Computed values

[HSE06+D3(BJ)//r2SCAN+rVV10] single Mn adatom supported on a WSe2 monolayer sheet, before reaction with the surface (remark: the same calculation in r2SCAN+rVV10 missed its lab check): E_bind vs. free atom (> 0 if bound) = 0.44 eV
[r2SCAN+rVV10] tetragonal (P42/nmc) ZrO2, clamped to the polar phase's (001) plane at +2% biaxial strain, in its own lowest orientation (remark: the tetragonal cell is distorted, and is tetragonal only on average): CN_eff(Zr) = 6.5, average first-shell bond length of Zr = 2.134 Å, CN_eff(O) = 3.3, average first-shell bond length of O = 2.137 Å
[ωB97M-V/C-PCM//B3LYP-D4] aqueous cleavage of the Al-F bond of AlF2(H2O)3-F by F⁻, 1 M etchant, 3 more waters treated explicitly, bond from the metal to the incoming group forms first (remark: this method missed its lab check; ωB97M-V's barriers on metals are below measured ones): Gibbs energy of activation at 25 °C taken as the largest increase from the reactants or any preceding minimum = 46.5 kJ/mol, common logarithm of the transition-state theory (TST) rate per bond per second in 1 molar etchant at 25 °C = 4.7
[r2SCAN-D4/SMD//B3LYP-D4] aq. HO2⁻ oxidation of SiF3-SiH3 (Si-Si bond, Si cluster model), 3 extra explicit H2O, [etchant] = 1 M, multistep oxidation, not the lowest path found (remark: this method missed its lab check): Gibbs energy of activation at 25 °C taken as the largest increase from the reactants or any preceding minimum = 48.1 kJ/mol
[PBE0-D3(BJ)//ωB97X-D3(BJ)] gaseous VI2⁺, triplet, cation of: vanadium diiodide: Eel(quintet) − Eel(triplet) = 0.49 eV
[scalar-relativistic r2SCAN] free pair of neutral strontium and indium atoms, lowest-lying state found, rV(r)/(Z_1Z_2) in atomic units (remark: not checked against measurements): screening function at r = 0.3 Å = 0.123, screening function at r = 0.35 Å = 0.0981, screening function at r = 0.4 Å = 0.0784, screening function at r = 0.45 Å = 0.0623, screening function at r = 0.5 Å = 0.0506, screening function at r = 0.6 Å = 0.0349
[HSE] rhombohedral indium gallium zinc oxide [R3m], substitutional lanthanum impurity at the gallium site: most positive stable charge = 1 e, lowest stable defect charge state = 0.00 e
[transition-state theory on r2SCAN+rVV10] clean Ru(0001), reaction Hf(MeCp)2Me(OMe) → C14H19HfO* + H* (by C-H scission; Hf(MeCp)2Me(OMe) = methoxo(methyl)bis(methylcyclopentadienyl)hafnium) at a full inhibitor layer of (dimethylamino)trimethylsilane (bound by SiMe3(NMe2) → SiC5H14N* + ½ H2; 1.9 per nm²), 1.57 nm² surface unit cell, gas-phase pressure of 10 Pa (remark: not checked against measurements; an unconfirmed saddle; assumes that the H is carried off; the inhibitors move aside, over an unknown barrier; with estimated vibrations): log10 of the site-normalised net rate (s⁻¹) at 150 °C, parallel reactions not considered = -2.2, log10 of the site-normalised net rate (s⁻¹) at 250 °C, parallel reactions not considered = -2.7, log10 of the site-normalised net rate (s⁻¹) at 350 °C, parallel reactions not considered = -2.9
[r²SCAN] N-doped amorphous Ga-Zn-O (one N_O, Ga:Zn = 1:2), O site with bonds to Ga (1.86, 1.87 Å) and Zn (2.00 Å) before defect formation, εF at the CBM, μ = ½E(N2) and ½E(O2) (remark: a learned potential made the glass; not checked against measurements, and a related check on crystals missed; a single hole may be bound too weakly; one site in one model): formation energy at charge 0 = 4.37 eV
[HSE06 on r2SCAN geometries] a-Ga-Zn-O (cation ratio Ga:Zn = 5:1), O atom (bonded to 3 Ga; 3.00 Å from the defect) at interstitial H (charge -1; as a hydroxyl; nearest metals Ga at 2.4 Å, Ga at 2.6 Å, Ga at 2.6 Å, Ga at 2.8 Å and Zn at 2.8 Å) (remark: such values missed their lab check; a learned potential made the glass; it may ionize in a larger cell; metals trap two of the electrons, and in HSE06 such forms are almost never as stable as charge +1; includes a lasting rearrangement of the glass): ¹⁷O QCC (C_Q) = 5.05 MHz
[harmonic transition-state theory on rev-vdW-DF2] elementary step *NbBr → *Nb + *Br on the Si-terminated (10-12) surface of NbSi2 (remark: this method missed its lab check on barriers; the surface itself rearranges): log10 of the reverse rate coefficient in s⁻¹ per surface site at 300 °C, for unit coverages of the reacting species = 10.3
[r²SCAN] am-Ga2O3, O atom (bonded to 3 Ga; 2.92 Å from the defect) at interstitial H (charge -1; as H on metal; nearest metals Ga at 1.7 Å, Ga at 1.8 Å, Ga at 2.6 Å, Ga at 3.2 Å and Ga at 3.4 Å) (remark: not checked against measurements; a learned potential made the glass; usually not the lowest form at this charge; without the cell's charged background, about 0.2 eV higher per unit of positive charge; with the core hole its sign may differ): O 1s binding energy shift without final-state effects, relative to the O average in the defect-free film = -0.21 eV, ΔEB(O 1s, initial state) with respect to the same site in the defect-free cell = -0.03 eV